[PBE0-D3(BJ)/SMD//B3LYP-D4] Zr–N bond cleavage in Zr(OH)3-NH2 (a cluster model of an oxidized zirconium nitride surface) by HCl in aqueous solution, 3 additional explicit water molecules, 1 M preassociated etchant, incoming ligand binds to the metal first (remark: this method missed its lab check; the change with temperature is unreliable; the metal has fewer neighbors than in many solids, so may react far more easily than its film; the metal may hold too few waters; ωB97M-V's barriers on metals are below measured ones): log10 of the per-bond transition state theory rate in s⁻¹ at 80 °C with 1 M preformed etchant complex = 4.5
[r²SCAN] B occupying an interfacial Si site in the coincidence-matched Si-terminated CoSi2(111)/Ti(0001) heterostructure, 1 solute per 0.86 nm², 7:12 surface unit cell match, twist angle 10.9°, Ti strain -2.2% and -2.2% (remark: not checked against measurements; an idealized interface, with no sites tried inside the Ti; the partner has distorted; the fracture surfaces are metastable; may depend strongly on the coverage; the host has moments that may be an artifact; the interface was relaxed in a higher electronic state; the conductor would break within itself first): free-surface segregation energy from a substitutional site in bulk CoSi2 (negative if bound), solute on the CoSi2 fracture surface = -0.92 eV
[PBEsol] Ta (space group Im-3m), interstitial He at the 1/2⟨111⟩ 71° mixed dislocation, Burgers vector 1/2⟨111⟩, line along ⟨111⟩, glide plane (110), one defect per 8.5 Å of line: He nearest-neighbour distance in bulk = 1.99 Å, Lowdin charge of He, bulk = 0.26 e
[RPBE] Cl diffusion along the coincidence interface of Cu(111) with Al-terminated α-Al2O3(0001), matched at 13:4 surface cells, rotated by 13.9°, Al2O3 strained by -4.2% and -4.2% (remark: the same calculation in r2SCAN missed its lab check; an idealized interface; metastable, as the host can rebuild around the defect; the cell's two interfaces act on each other across the thin layer): chlorine interstitial or interstitialcy migration barrier in the [-101] direction = 0.46 eV, chlorine interstitial or interstitialcy migration barrier in the [1-21] direction = 0.46 eV
[harmonic transition-state theory on RPBE//rev-vdW-DF2] reaction Co(acac)3* → Co(CH3C(O)CHC(CH2)O)(acac)2* + H* on Co/Si-terminated CoSi(100) precovered with 14.1 Si per nm², 1.56 nm² cell, acac: acetylacetonate (remark: the surface itself rearranges; may be too fast, as any rise to the separated fragments isn't counted; the reactant is unbound in this method, so this means little): log10 kf(200 °C) in s⁻¹ = 7.9, log10 kf(300 °C) in s⁻¹ = 9.0, log10 kf(400 °C) in s⁻¹ = 9.8
[RPBE on r²SCAN geometries] Au interstitial in a-NbN, starting positions at the largest voids, after relaxation, mean over sites (remark: not checked against measurements; a learned potential made the glass; the glass settled further at some sites): E_sol (ref. bulk Au) = 1.61 eV
[r²SCAN] scandium trialuminide (space group Pm-3m, cubic), L1₂, equal biaxial tensile strain within (110), zero stress normal to the plane (remark: past the first instability in r2SCAN): ΔV/V0 at 14% biaxial strain = 25.2 %, ΔV/V0 at 16% biaxial strain = 29.2 %, ΔV/V0 at 18% biaxial strain = 33.3 %, ΔV/V0 at 20% biaxial strain = 37.3 %, ΔV/V0 at 22% biaxial strain = 41.5 %, ΔV/V0 at 24% biaxial strain = 45.7 %
[ωB97X-D3(BJ)] product complex of the gas-phase protolysis Ir(Me-amd)(CO)2 + HI → IrI(CO)2 + HMe-amd, singlet; HMe-amd: N,N'-dimethylacetamidine, Me-amd: N,N'-dimethylacetamidinate: d(H–N) for the bond formed by the reaction = 1.01 Å, bond order (Mayer) of the H–N bond formed on going from reactants to products = 0.93
[HSE06-D3(BJ) on r²SCAN+rVV10 geometries] a bilayer of α-In2Se3-type Al2Se3 (fourfold side up) on α-In2Se3-type Al2Se3 (fourfold side down) in AbBcA BaCcB stacking, sites lettered from the bottom, anions in capitals (remark: not checked against measurements): ΔV (top vacuum − bottom vacuum) = 13.0 mV
[r²SCAN+rVV10] Ge(001)-(2×1) with no spectator adsorbates around the reaction site, reaction BCl* → B* + Cl* (decomposition of an adsorbed fragment; the group's Cl moves to a surface Ge atom that is two bonds from its site) bridging the two atoms of one dimer (Ge and Ge), surface cell area 2.56 nm²: r(Cl-Ge), bond formed, in the product geometry = 2.22 Å
[HSE06//r²SCAN+rVV10] AlN(10-10) with one OH on each top Al and one H on each top N, after 1.1 OH per nm² are replaced by Br, reaction OH(surface) + HBr(g) → Br(surface) + H2O(g), surface unit cell of 0.93 nm² (remark: not checked against measurements; the starting surface has a lower form): coverage-averaged reaction energy, 0 → this coverage = -0.15 eV
[optB86b-vdW on r²SCAN geometries] MoSi2 (space group I4/mmm), Fe migration by the vacancy mechanism, on Mo's site, paired with a vacancy of Mo (remark: not checked against measurements; an upper bound; activation energies built on it missed their lab check): activation energy for migration within the (001) plane = 5.76 eV, upper bound on the 3D migration barrier = 6.78 eV, highest saddle-point energy for solute jumps, relative to the most stable solute–vacancy pair = 4.04 eV
[DD-PBE0 on HSE06 geometries] ordered Hf0.5Zr0.5O2 (space group Pc, monoclinic), substitutional F on the O site neighboring substitutional Al on the Zr site (FO–AlZr), polar orthorhombic phase, Hf and Zr in alternate (001) planes, charge -1, spin 1/2, on the O site with 1 Hf and 2 Zr at a mean 2.11 Å, about C1 symmetry, nucleus: Zr with 6 O at 2.08 to 2.44 Å and 1 F at 2.47 Å, with the most spin (remark: not checked against measurements): quadrupolar coupling constant of ⁹¹Zr = -29.0 MHz
[r²SCAN] gallium(III) phosphide, H at an interstitial site neighboring substitutional N on the P site (H_i–N_P), charge +1, C3v symmetry, local vibrational mode: the highest of 4, mainly a stretch of N-H: proportion of the vibrational mode's kinetic energy localised on the hydrogen of the defect = 0.94, proportion of the vibrational mode's kinetic energy localised on the nitrogen of the defect = 0.06, tilt of the defect H atom's oscillation direction away from ⟨111⟩ = 0 degrees
[RPBE on r²SCAN geometries] Nb4N3 (space group I4/mmm), interstitial Ti (remark: not checked against measurements): dissolution energy of Ti, referenced to bulk Ti = 5.46 eV
[binary-encounter-Bethe (BEB) theory on G0W0 levels//ωB97X-D3(BJ)] gaseous MoOBr4, name: tetrabromooxomolybdenum (remark: not checked against measurements): total electron impact ionisation cross-section at 70 eV = 23.0 Å², total electron impact ionisation cross-section at 100 eV = 21.8 Å², total electron impact ionisation cross-section at 200 eV = 16.7 Å², total electron impact ionisation cross-section at 500 eV = 9.51 Å², total electron impact ionisation cross-section at 1000 eV = 5.70 Å²
[rev-vdW-DF2] Rh(100) surface reaction step RhCl(PF3)2(s) + Al(CH3)2(s) → Al(CH3)2Cl(s) + Rh(PF3)2(s), with (s) denoting an adsorbed surface species: d(Rh–Cl) at the transition state for the bond being cleaved = 3.45 Å, d(Cl–Al) at the transition state for the incipient bond = 2.68 Å, magnitude of the imaginary vibrational wavenumber at the saddle point, slab kept rigid = 97 1/cm, q_ads(TS), net Bader charge = 0.41 e, zero-point energy correction to the forward activation energy = 0.00 eV
[rev-vdW-DF2//r²SCAN+rVV10] α-AlF3(01-12) at its sixfold-coordinated site, ligand transfer F* + SiHCl(CH3)2 → Cl* + SiHF(CH3)2, which hands Cl to a top Al atom (originally bonded to 6 F), surface unit cell of 1.92 nm² (remark: not checked against measurements): relative energy of the most stable bound configuration found, referenced to the separated reactants = -1.46 eV, ΔE (most strongly bound state found → separated products) = 1.44 eV
[r²SCAN-D4/SMD//B3LYP-D4] cleavage of the Zr–O bond by aqueous F⁻ in the Zr(OH)3-OZr(OH)3 cluster model of ZrO2, 1 M etchant, 4 more waters treated explicitly, bond from the metal to the incoming group forms first (remark: this method missed its lab check; includes the metal's uptake of water; the metal may hold too few waters; forms with a further bridge, which can be much lower, were left out): relative Gibbs energy of the pre-reactive complex (25 °C, separated reactants as zero) = -72.8 kJ mol⁻¹, Gibbs free energy of the first transition state (Zr-F bond formation) relative to the separated reactants at 25 °C = -46.8 kJ mol⁻¹, Gibbs energy with respect to the infinitely separated reactants of the intermediate with the bond intact and a new group other than water coordinated to the metal at 25 °C = -110.8 kJ mol⁻¹, ΔG(isolated reactants → transition state 2) for cleavage of the Zr–O bond at 25 °C = -66.1 kJ mol⁻¹, Gibbs free energy change from the separated reactants to the product complex at 25 °C = -93.8 kJ mol⁻¹
[RPBE] Cl adatom on bare RuO2(110) (remark: not checked against measurements; the slab's magnetism may be an artefact): energy change on adsorbing an isolated atom on the surface (negative if bound) = -2.464 eV
[r²SCAN] amorphous In-Ga-Zn-O (In:Ga:Zn = 10:1:1), Ga atom (bonded to 5 O; 3.27 Å from the defect) at an O vacancy with one H 2.6 Å away (charge -1; as H on metal; the missing O was bonded to 3 In; the metals nearest to the vacant site are In at 1.9 Å, In at 2.2 Å, In at 2.3 Å, In at 2.9 Å and Zn at 3.2 Å) (remark: such values missed their lab check; a learned potential made the glass; it may ionize in a larger cell; metals trap two of the electrons, and in HSE06 such forms are almost never as stable as charge +1): quadrupole interaction constant C_Q of the ⁷¹Ga nucleus = -21.2 MHz, quadrupole asymmetry parameter η = 0.67
[r²SCAN ΔSCF on r²SCAN+rVV10 geometries] F-terminated m-HfO2(-111) (18.3 F nm⁻²), surface F atom (bonded to 2 Hf; 0.3 Å below the adsorbate-free surface's top heavy atom; one of 2 alike) beside intact adsorbed TaCl5, surface concentration Γ = 0.76 nm⁻² (remark: its lab check passed, but had no case like this; the surface is metastable, as it has a lower form; partly dissociated, with a bond stretched by over 18%; a bond of the surface opens): BE(F 1s) relative to E_vac of the surface prior to adsorption (single-line experimental calibration) = 692.14 eV
[HSE06 on r²SCAN geometries] amorphous indium gallium oxide with an atomic In:Ga ratio of 2:1, O atom (bonded to 2 In and 1 Ga; 2.84 Å from the defect) at an O vacancy holding two H (charge +2; as one H on metal and a hydroxyl; the missing O was bonded to 1 In and 2 Ga; nearest metals Ga at 1.8 Å, Ga at 2.0 Å, In at 2.6 Å, In at 3.3 Å and In at 3.3 Å) (remark: such values missed their lab check; a learned potential made the glass; includes a lasting rearrangement of the glass): ¹⁷O quadrupolar coupling constant C_Q = 3.56 MHz
[harmonic transition-state theory on RPBE//rev-vdW-DF2] surface reaction RuCl2(CO)3* + Si* ⟶ RuCl(CO)3* + SiCl* on the Ru(0001) slab (remark: a ligand is bound by another atom than usual; only an estimate, as no saddle converged; further bonds break past the saddle): log10 of the reverse rate constant in s⁻¹ at 300 °C, per site at unit coverages = 1.2
[HSE06] orthorhombic antimony triselenide (space group Pnma, orthorhombic), substitutional Cu on the Sb site (CuSb), Wyckoff 4c, CN = 5 (Se), d_avg = 2.84 Å (remark: this charge state isn't settled): Cu–Se nearest-neighbour bond length for charge -4 = 2.38 Å, off-center distance of the Cu dopant, charge state -4 = 0.93 Å
[DD-RSH-CAM] ordered AlSb0.75As0.25 (space group P-43m, cubic), substitutional Au on the Al site (AuAl), atomically ordered alloy (remark: spin-orbit coupling matters here, and is left out; less sure for a partly filled d or f shell): acceptor ionization energy (0/1-) = 0.46 eV, (0/1-) level's depth below the conduction band minimum = 1.01 eV, (1-/2-) level relative to the valence band maximum = 0.91 eV, (1-/2-) level's depth below the conduction band minimum = 0.56 eV
[PBE0-D3(BJ)//ωB97X-D3(BJ)] ligand-exchange pathway from Al(CH3)2Cl + BBr3 to Al(CH3)BrCl + BBr2CH3 in the gas phase (remark: not checked against measurements): ΔH‡ (298 K, singlet path, vs. separated reactants) = 3.6 kJ mol⁻¹
[B3LYP-D4/C-PCM] first transition state in the aqueous cleavage of the Si-O bond of Si(OH)3-OC(O)CH3 (a cluster model of deposited SiO2) by F⁻, 3 further explicit waters, etchant at 1 mol/L, associative path; at this point: Si-F forms: r(Si–O_leaving) = 1.712 Å, modulus of the imaginary frequency ωi = 164 1/cm, r(Si–F, forming) = 2.342 Å, bond angle between the attacking and departing groups = 176 degrees
[DD-PBE0] O-vacancy defect in an a-Sn-Zn-O film composition of Sn:Zn = 2:1 (atomic), mean across sites, EF at CBM, reservoir ½O2 (remark: a learned potential made the glass; not checked against measurements; some of its traps are shallow in r2SCAN, and may ionise in a larger cell): defect formation energy E^f[X^q] for q = 0 = 3.30 eV
[r²SCAN+rVV10] α-cristobalite SiO2 (101) with silanol number αOH = 4.9 nm⁻² (single silanols), C atom (in C5H7CuO2; bonded to O and 2 C; one of 2 alike) of the adsorbed product of the step O-H* + Cu(acac)2 → O-Cu(acac)* + Hacac, surface concentration Γ = 0.61 nm⁻² (remark: the product may have lower forms): bonded C–O distance = 1.28 Å, minimum bond distance r_min(C–C) = 1.39 Å, d_max(C–C) = 1.50 Å, Δz above the uppermost heavy atom of the adsorbate-free surface = 1.9 Å
[r²SCAN] α-In2Se3-type monolayer of AlGaSe3 (Se-Al-Se-Ga-Se from the bottom), reversed form (fourfold metal above) on the polar form's lattice, polar form being the one with its fourfold metal below (remark: not checked against measurements): energy measured from that of the polar configuration = -332.70 meV per 5-atom cell, vacuum-to-vacuum electrostatic potential step (top minus bottom) = 1.735 V
[harmonic transition-state theory on RPBE//rev-vdW-DF2] elementary step H2O(ads) → OH(ads) + H(ads) on Mo(110) at a toluene precoverage of 1.1 nm⁻², 1.75 nm² surface supercell (remark: any barrier to entering the layer is left out): log₁₀ of the reaction probability per gas-surface collision at 300 °C, without blocking by the layer = -5.0